Calculated properties

Task: estimate the r2SCAN on r2SCAN+rVV10 geometries result for reacted HF (split into F (on Al) and H (on O)) on a-Al2O3 with OH coverage of 7.2 nm⁻² (adsorption density 0.90 nm⁻²) (remark: one small patch, and a learned potential made the glass; the surface is metastable, as it has a lower form; other products may be lower).
Answer: E_vac(with adsorbate) − E_vac(without adsorbate) -0.08 eV

Q: What does r2SCAN on r2SCAN+rVV10 geometries give for a freestanding ZrO2 membrane with (101) faces and 5 cation layers, derived from the tetragonal P42/nmc polymorph (each surface loses 2 O per 45 Å² cell and gains 2 F per O lost, hkl referred to a 3.6 × 3.6 × 5.2 Å cell) (remark: not checked against measurements)?
A: The surface energy (mean of both faces, relative to the crystal and free HF and H2O at 0 K) is -0.34 J/m², the relative energy (references: monoclinic P21/c bulk, free HF and free H2O, 0 K) is -17.1 meV per cation, the energy of the uncleaved crystal above the bulk monoclinic phase (space group P21/c) is 79.8 meV per cation, the ΔE_rxn per O exchanged for 2 F (clean-slab reference, HF consumed, H2O formed, negative if favored) is -2.242 eV and the magnitude of the vacuum-level offset between the two faces is 0.00 eV.

Q: What does r²SCAN give for Σ3 (112)[1-10] symmetric tilt grain boundary of CsCl-structured RuAl with substitutional Al on Ru sites (2.29 solutes per nm² of boundary) (remark: the solute changed the boundary's structure)?
A: The minimum Al-Ru distance is 2.50 Å, the d_min(Al-Al) is 2.64 Å, the Q_Bader of solute Al is 1.32 e and the segregation-induced normal expansion of the grain boundary, relative to the undecorated boundary is 0.01 Å.

Task: estimate the r2SCAN-D4//ωB97X-D3(BJ) result for the gas-phase dissociative electron attachment e⁻ + BMe2Br → BMe2 + Br⁻ (remark: not checked against measurements).
Answer: 0 K thermochemical threshold energy 1.14 eV

Q: What does PBE0-D3(BJ) on r2SCAN+rVV10 geometries give for the reaction Si-O + H2 → Si-H + H-O of one molecule with one Si-O bond in FSG (SiOF) with 7 at.% F (modeled as Si36F8O68) (a single typical 1.62 Å bond between the attacked Si (bound to 4 O) and the leaving O (bound to 2 Si, bond angle 150°)) (remark: not checked against measurements; the glass is a bond-switching model)?
A: The reactant complex energy with respect to the isolated molecule and the empty glass is -0.15 eV.

Q: What does PBEsol ΔSCF on r2SCAN+rVV10 geometries give for an O atom (bonded to C, and to Si of the surface) of intact adsorbed HCOOH on bare Si(100) in the p(2×2) buckled-dimer reconstruction (adsorption density 0.85 nm⁻²) (remark: at best metastable, as a reacted form is lower)?
A: The O 1s binding energy (referenced to the vacuum level of the adsorbate-free surface, calibrated to one measured line) is 536.04 eV.

Task: estimate the rev-vdW-DF2 result for the reaction BC* → B* + C* on Ni-terminated δ-Ni2Si(100) (axes b < a < c) (remark: this method missed its lab check).
Answer: transition-state energy relative to the adsorbed reactant 1.32 eV

Task: estimate the LAK on r2SCAN geometries result for an O atom (bonded to 2 In and 2 Zn; 3.61 Å from the defect) at an O vacancy (charge 0; the missing O was bonded to 3 In; nearest metals In at 1.8 Å, In at 1.9 Å, In at 2.5 Å, In at 3.2 Å and Zn at 3.5 Å) in amorphous multicomponent oxide with In, Ga and Zn cations in a mole ratio of 2:1:2 (remark: such values missed their lab check; a learned potential made the glass).
Answer: ¹⁷O QCC (C_Q) 2.69 MHz

Q: What does rev-vdW-DF2 give for the reaction HI* → H* + I* on Al/Ni-terminated NiAl(110) precovered with 4.3 I per nm² (supercell area of 0.94 nm²) (remark: this method missed its lab check on clean surfaces' barriers; any barrier to entering the layer is left out; the top lies below the separated reactants or products)?
A: The E_TS − E(gas-phase reactant) is -0.29 eV.

Task: estimate the r²SCAN result for a Zn atom (bonded to 4 O; to 5 O without the defect; 3.32 Å from the defect) at an O vacancy holding one H (charge +1; as H on metal; the missing O was bonded to 3 In and 1 Zn; nearest metals Zn at 2.2 Å, In at 2.2 Å, In at 2.3 Å, In at 2.3 Å and Zn at 3.4 Å) in amorphous indium-zinc oxide (2:1 In:Zn) (remark: such values missed their lab check; a learned potential made the glass; the sign means little, as η is near 1).
Answer: ⁶⁷Zn quadrupole coupling constant (C_Q) 14.5 MHz and η (EFG) 0.94

Task: estimate the PBEsol ΔSCF on r2SCAN+rVV10 geometries result for a Si atom (in Cl4H2NSi2; bonded to 3 Cl and Si) of the adsorbed product of the step O-Si(SiCl3)Cl2* + NH3 → O-Si(SiCl3)Cl(NH2)* + HCl (earlier: Si2Cl6 binds at O-H and loses Cl as HCl; SiCl3 = trichlorosilyl) on α-cristobalite SiO2(101) with 4.9 single silanols per nm² (coverage 0.61 per nm²) (remark: not checked against measurements; the product may have lower forms).
Answer: Si 2p3/2 core-level shift with respect to Si bound to 3 Cl and another Si in gaseous Si2Cl6 -0.43 eV

Q: What does HSE06 ΔSCF on r2SCAN geometries give for an O atom (neighbours Ga at 1.87 Å (which has 4 O), Ga at 1.92 Å (3 O), In at 2.09 Å (5 O); 2.3 Å from the defect) at an O vacancy (charge 0; the missing O was bonded to 1 In, 1 Ga and 1 Zn; nearest metals Ga at 1.4 Å, Zn at 1.6 Å, In at 2.4 Å, Ga at 3.1 Å and In at 3.4 Å) in amorphous multicomponent oxide with In, Ga and Zn cations in a mole ratio of 1:3:2 (remark: not checked against measurements; a learned potential made the glass)?
A: The ΔE_B(O 1s) with respect to the pristine-film O average is -0.13 eV.

Task: estimate the r²SCAN result for Ti at the Σ3 (112)[1-10] symmetric tilt grain boundary in fcc Cu (most stable site, one solute atom per 0.63 nm²).
Answer: shortest Ti-Cu distance from the solute 2.51 Å, Ti solute charge from Bader analysis 1.42 e, local magnetic moment of the Ti solute from Hirshfeld analysis 0.00 μB and Voronoi volume of the Ti solute 13.2 Å³

Task: estimate the HSE06 on r2SCAN geometries result for Si3Ge:As (P-4m2, 4.17% of Si sites, [As] = 1.5×10²¹ cm⁻³) (ordered alloy, periodic array of neutral dopants, site beside 2 Si and 2 Ge, at the undoped r2SCAN lattice, site symmetry mm2, no spin-orbit coupling) (remark: not checked against measurements; another form is close in energy, and other methods may prefer it; the sampled k-points may miss some valleys).
Answer: E_F − E_C (undoped host with the same number of electrons in jellium) 0.549 eV

Q: What does CCSD(T)//ωB97X-D3(BJ) give for the gas-phase dissociation PH2(OEt) → PH(OEt) + H (remark: not checked against measurements)?
A: The bond dissociation energy (BDE) at 0 K is 3.31 eV.

Task: estimate the LAK on r2SCAN geometries result for an O atom (bonded to 3 Ga; 3.04 Å from the defect) at an O vacancy (charge +2; the missing O was bonded to 2 In and 1 Ga; nearest metals In at 2.3 Å, In at 2.4 Å, Ga at 2.6 Å, Zn at 3.4 Å and Ga at 3.5 Å) in amorphous In-Ga-Zn oxide (In:Ga:Zn = 3:1:2) (remark: such values missed their lab check; a learned potential made the glass).
Answer: ¹⁷O QCC (C_Q) 6.06 MHz

Q: What does HSE give for a Si dangling bond (backed by three C) near the interface of Al2O3 on 4H-SiC(0001) (0.9 Å into the 4H-SiC from interface 1, the Si face, (0001), of 4H-SiC against Al2O3) (remark: one site in one model)?
A: The net spin polarization N↑ − N↓ in charge state +1 is 0.00 μB, the shortest bond distance from the Si atom, to a neighbouring C, charge state +1 is 1.804 Å and the q_IAO(Si), charge state +1 is 1.21 e.

Q: What does HSE give for an As_B center in h-boron nitride?
A: The As–N nearest-neighbour bond length for charge -2 is 1.87 Å and the off-centre displacement of the As atom at charge -2 is 1.08 Å.

Task: estimate the HSE06 on r2SCAN geometries result for an O atom (bonded to 1 In and 2 Ga; 3.31 Å from the defect) at interstitial H (charge +1; as a hydroxyl; nearest metals Ga at 2.6 Å, In at 2.8 Å, Ga at 2.9 Å, Zn at 3.0 Å and Zn at 3.4 Å) in low-density amorphous InGaZnO4 (4.75 g/cm³) (remark: such values missed their lab check; a learned potential made the glass).
Answer: ¹⁷O QCC (C_Q) 4.27 MHz

Task: estimate the r2SCAN ΔSCF on r2SCAN+rVV10 geometries result for an O atom (in C9H21O3Ti; bonded to C and Ti, and to Hf of the surface; one of 2 alike) of the adsorbed product of the step O-H* + Ti(OiPr)4 → O-Ti(OiPr)3* + iPrOH on surface-hydroxylated m-HfO2(-111) (2.3 OH_t and 2.3 OH_br per nm²) (adsorption density 0.76 nm⁻²) (remark: its lab check passed, but had no case like this; the product may have lower forms).
Answer: O 1s binding energy (referenced to the vacuum level of the adsorbate-free surface, calibrated to one measured line) 536.46 eV, O 1s chemical shift referenced to the substrate's own O 1s line 1.25 eV, O 1s CLS in the initial-state approximation, relative to the substrate peak 0.83 eV and O 1s final-state shift vs. the substrate line 0.42 eV

Q: What does harmonic transition-state theory on rev-vdW-DF2 give for the reaction cyclo[CH(SiCl)CHCHCHCH]* → cyclo[CH(Si)CHCHCHCH]* + Cl* on Si-terminated hexagonal MoSi2(10-11) (remark: this method missed its lab check on barriers)?
A: The log10 of the forward rate coefficient in s⁻¹ at 200 °C is 9.4, the log10 of the forward rate coefficient in s⁻¹ at 300 °C is 9.9, the log10 of the forward rate coefficient in s⁻¹ at 400 °C is 10.3 and the log10 k_b (s⁻¹ per site, unit coverages) at 300 °C is 5.9.

Q: What does r2SCAN+rVV10 give for a pseudomorphic Ag film on Au(111) (1 ML coverage)?
A: The electron work function is 4.61 eV, the shortest distance between the first layer and substrate Au atoms is 2.88 Å, the Bader charge per atom in the first layer is 0.07 e, the surface-layer spin moment per atom, magnitude, from Hirshfeld analysis is 0.00 μB and the top-layer d-band center, ε_d − E_F is -4.29 eV.

Task: estimate the r2SCAN + SOC + Boltzmann transport with a constant relaxation time result for orthorhombic platinum dibismuthide (r2SCAN-relaxed structure, a < b < c) (remark: the same calculation in r2SCAN missed its lab check on Hall coefficients for a constant mean free path; without dispersion, so weakly bound layers or chains may lie too far apart).
Answer: ordinary Hall coefficient for B ∥ a and ω_cτ ≪ 1 at 295 K (R_H < 0 for electrons) -13.5 ×10⁻¹⁰ m³/C, 295 K ordinary Hall coeff. (low field, B along b, − for electrons, + for holes) -83.5 ×10⁻¹⁰ m³/C, ordinary Hall coefficient R_0 in the low-field limit (T = 295 K, H ∥ c, negative for electrons) -30.7 ×10⁻¹⁰ m³/C and ordinary ⟨R_H⟩ (295 K, B → 0, orientation average) -42.6 ×10⁻¹⁰ m³/C

Q: What does r²SCAN give for an Cu atom dissolved interstitially in amorphous Si2N2O (charge state 0, averaged over the lowest-energy site in each cell) (remark: this method missed its lab check; a learned potential made the glass; charge or spin leaves the guest in some cells; an electronic state is unsure; the guest binds to a flaw of the glass in some cells)?
A: The first-neighbour distance of the Cu atom is 1.99 Å.